Computed values

HSE06 run on BaLi2Si (Pmmn, no. 59), r2SCAN-relaxed structure, a < c < b (remark: its Fermi surface is small, so slight doping could change this greatly) finished: product ρλ of resistivity and mean free path (constant mean free path, along a) = 250 ×10⁻¹⁶ Ω m², product ρλ of resistivity and mean free path (constant mean free path, along b) = 554 ×10⁻¹⁶ Ω m², product ρλ of resistivity and mean free path (constant mean free path, along c) = 451 ×10⁻¹⁶ Ω m², product ρλ of resistivity and mean free path (constant mean free path, from the conductivity's mean over directions) = 374 ×10⁻¹⁶ Ω m²
ωB97M-V/SMD//B3LYP-D4 run on H3O⁺-assisted Si–O bond cleavage by HF in the low-k organosilicate cluster model Si(CH3)2(OH)-OSi(OH)3 in aqueous solution, adduct-free direct pathway, 1 M etchant as a preformed complex, 3 added explicit waters (remark: this method missed its lab check; the change with temperature is unreliable; a lower path may exist) finished: Gibbs energy barrier at 80 °C (largest rise from the reactants or any minimum reached first) = 88.3 kJ/mol, log10 of the Eyring rate per bond in s⁻¹ (80 °C, 1 mol/L of preassociated etchant) = -0.2
ωB97M-V//ωB97X-D3(BJ) run on gas-phase dissociation SnH2(NMe2)⁻ → SnH2⁻ + NMe2 (remark: not checked against measurements) finished: dissociation energy at 0 K = 2.30 eV
ωB97M-V//r2SCAN+rVV10 run on sixfold-coordinated site on GaF3(01-12), reaction Ga* + F* + CH4(g) → Ga(CH3)* + HF(g) at a top Ga atom (originally bonded to 6 F), 2.01 nm² surface cell (remark: not checked against measurements; a state may be metastable) finished: reaction energy of the ligand's uptake = 0.78 eV
r2SCAN+rVV10 run on one Co atom on a free-standing trigonal-prismatic (1H) WSe2 monolayer missing two adjacent Se atoms from its upper face, landing site when arriving from above, periodic 79-atom sheet finished: highest filled level relative to the vacuum (on the atom's side) = -5.17 eV, lowest empty level relative to the vacuum (on the atom's side) = -4.23 eV
ωB97M-V//ωB97X-D3(BJ) run on gas-phase dissociative ionization e⁻ + SiH3Et → SiH2Et + H⁺ + 2 e⁻ (remark: not checked against measurements) finished: thermochemical threshold energy at 0 K = 17.41 eV
ωB97M-V//ωB97X-D3(BJ) run on gaseous NbF5(CO), name: carbonylpentafluoroniobium finished: Nb 4d share of the extra electron's orbital in the relaxed anion = 53 %, F 2p share of the extra electron's orbital in the relaxed anion = 19 %, C 2p share of the extra electron's orbital in the relaxed anion = 12 %, O 2p share of the extra electron's orbital in the relaxed anion = 8 %, share of the extra electron's orbital in the relaxed anion that lies outside the free atoms' occupied shells = 8 %, root-mean-square radius of the extra electron's orbital in the relaxed anion = 1.7 Å
r2SCAN+rVV10 run on a-Si3N4 slab terminated by NH2 (4.3 nm⁻²) and NH (4.3 nm⁻²), reaction N-H* + Ge2H6 → N-GeH3* + GeH4, 1.16 nm² supercell (remark: this method missed its lab check on barriers; its edge-sharing tetrahedra may be unusually reactive; one patch of a glass that a learned potential made; the slab has a lower form) finished: activation barrier (from the adsorbed state) = 1.52 eV, transition-state energy (relative to the separated reactants) = 1.02 eV